Calculated properties

PBEsol+D3(BJ) gives Al on the Ge site (AlGe) in tetragonal Ge2SiN4 (I-42d, #122) (Al doping level: 25%) a net spin magnetisation per cell of 0.999 Bohr magnetons and a maximum local spin moment of 0.056 Bohr magnetons.
DFT (r2SCAN) gives a neutral Cd interstitial (Cd_i) in orthorhombic Cd6S5Se (Pmmm, #47) (24-atom supercell) a largest atomic shift in the host crystal of 0.506 Å.
DFT (LDA) predicts that the (100) surface plane of orthorhombic WTiO4 (tungsten titanium oxide) (P2_12_12, #18) (9.3 Å thick film) has a calculated E_g^dir of 0.240 eV.
hybrid DFT (HSE06) predicts that Sc substituting for Hf (site 2 of 2) in SrHf3As4 (P63/mmc) (1 in 18) (remark: doubtful: it includes the strain energy of another functional's geometry) has a ΔE_sub of -1.0 eV.
hybrid DFT (HSE06) predicts that monoclinic SrMg2Bi2 intermetallic (C2/m, #12) has a calculated band gap E_g of 0.5 eV.
DFT (r2SCAN) gives a neutral Fr interstitial in FrSnBr3 (Pm-3m) (35-atom cell) a largest atomic shift in the host crystal of 1.059 Å.
DFT (r2SCAN) predicts that Si on the Al site (SiAl) (site 1 of 3) in monoclinic GaAl3Sb4 (gallium aluminum antimonide) (Cc, #9) (1 out of 12) has a calculated largest gap near E_F of 0.763 eV and a calculated E_gap (HOMO-LUMO) of 0.000 eV.
DFT (PBEsol) gives a neutral Se vacancy (VSe) in monoclinic PtSeTe (C2/m, #12) (36-atom simulation cell, with respect to the elemental phases) a ΔE_f of 2.0 eV.
PBEsol+DMFT gives orthorhombic Co5B2P (Fmmm, #69) a max. long-lived d moment (PM state) of 0.338 Bohr magnetons and a max. instantaneous d moment of 1.457 Bohr magnetons.
r²SCAN+rVV10 predicts that Ni substituting for Au in LaAu2Ge2 (I4/mmm) (1 in 10) has a ΔE_sub of -0.1 eV.
r²SCAN+rVV10 predicts that a neutral S vacancy (VS) (site 4 of 6) in trigonal W3MoS6Te2 (P3m1, #156) (36-atom supercell) (remark: doubtful) has a net spin magnetisation per cell of 0.160 Bohr magnetons and a maximum local spin moment of 0.036 Bohr magnetons.
MS0 gives Nb on the Ta site (NbTa) (next to 13 Ta and 1 Te) in a sheet of Ta5Te2 (tantalum telluride) (1 out of 20) a work function φ of 3.8 eV.
PET-OMAD-S (machine-learned potential) gives a neutral Rb vacancy (VRb) in tetragonal RbMg4Bi3 intermetallic (P4/mmm, #123) (32-atom simulation cell, with respect to the elemental phases) a ΔE_f of 1.9 eV.
hybrid DFT (HSE06) predicts that Ge substituting for Al in NiCu2Al (P4/mmm) (1 in 8) has a ΔE_sub of 0.7 eV.
v2-sregTM gives monoclinic Na3LiC4N4 (Pm, #6) an average electron effective mass of 2.02 m_e.
optB88-vdW predicts that the (100) surface plane of tetragonal BaAgCuSb2 (barium silver copper antimonide) (P4/nmm, #129) (4.7 Å thick film) (remark: doubtful: it includes the strain energy of another functional's geometry) has an E_surf of 0.6 J m-2.
BLYP predicts that the (110) surface of La2AuGe (P4/mmm) (10.3 Å film) has a work function φ of 2.5 eV.
optB88-vdW gives the (100) surface plane of monoclinic AuInTe2 (gold indium telluride) (P2_1, #4) (13.7 Å thick film) (remark: doubtful: it includes the strain energy of another functional's geometry) an E_surf of 0.2 J m-2.
DFT (PBEsol) gives Fe on the Al site (FeAl) in monoclinic CoPtNiAl intermetallic (Cm, #8) (1 out of 9) a mean density of states in a window of roughly ±0.4 eV centred on E_F of 1.097 states/eV per atom, a DOS spin polarization near E_F of -48.33 %, a net spin magnetisation per cell of 18.98 Bohr magnetons and a maximum local spin moment of 2.350 Bohr magnetons.
hybrid DFT (HSE06) gives the (10-10) surface plane of hexagonal LaScNiP2 (lanthanum scandium nickel phosphide) (P6_3mc, #186) (10.4 Å thick film) a work function φ of 3.2 eV.
DFT (r2SCAN) predicts that a (11-20)-oriented rhombohedral Sc2TeS surface (R3m, #160) (7.5 Å thick film) has a mean density of states in a window of roughly ±0.2 eV centred on E_F of 0.769 states/eV per atom.
TM predicts that monoclinic Cd3ZnHg2O6 (cadmium zinc mercury oxide) (C2/m, #12) has an average electron effective mass of 0.82 m_e.
DFT (PBEsol) predicts that monoclinic Pd7Cu2 intermetallic (C2/m, #12) has a volume per atom of 14 Å³/atom.
hybrid DFT (HSE06) predicts that Sb on the Te site (SbTe) in trigonal MgZn3Se3Te (P3m1, #156) (1 out of 4) (remark: doubtful) has a calculated largest gap near E_F of 0.903 eV, a net spin magnetisation per cell of 0.000 Bohr magnetons and a maximum local spin moment of 0.000 Bohr magnetons.